* CdMg2O6S (space group P-1): r2SCAN meta-GGA main component Vzz of the EFG tensor at Cd -20.5 ×10²¹ V/m², EFG asymmetry (Cd) 0.97, main component Vzz of the EFG tensor at S -0.55 ×10²¹ V/m², EFG asymmetry (S) 0.59, magnitude of e²qQ/h at the S site 0.919 MHz, highest NQR transition frequency for S 0.485 MHz
* AgCrTi2 (space group P4/mmm): r2SCAN meta-GGA plasma frequency ωp 3.77 eV, root mean square (RMS) electron velocity on the Fermi surface 3.71 ×10⁵ m/s, ρλ 14.0 ×10⁻¹⁶ Ω m², min. plasma freq. 2.99 eV, ωp,max 4.11 eV, resistivity × MFP along the best axis 12.1 ×10⁻¹⁶ Ω m²
* Cs2VF6 (space group Immm): r2SCAN+U average Bader charge of Cs 0.94 e, average Bader charge of V 2.42 e, average Bader charge of F -0.72 e
* Al3Au3Y (space group P21/m): r2SCAN meta-GGA real part of the dielectric function at 633 nm 0.39, ε″(633 nm) 16